With DFT (PBEsol), we obtain for the (141) face of V4NiB4 (Immm) (NSP calculation) a surface energy of 3.5 J/m2.